Simulation summary

compound	symmetry	case	functional	remark	LTC at room temperature with the defect modelled solely by changes in interatomic force constants [W m-1 K-1]
3C-SiC	F-43m	Al on C's site, charge +3, 2 unpaired electrons, Al relaxed off the site, like an interstitial beside a vacancy, no free-carrier scattering, 1e20 defects/cm³	PBEsol (partly with r2SCAN force constants) + T-matrix and Boltzmann transport	the same calculation in r2SCAN missed its lab check on dopants that give free carriers; the defect's scattering is probably a little low; leaves out scattering by the defect's spin or reorientation; may not be converged in the phonon mesh; from a small supercell, whose images affect the defect strongly	160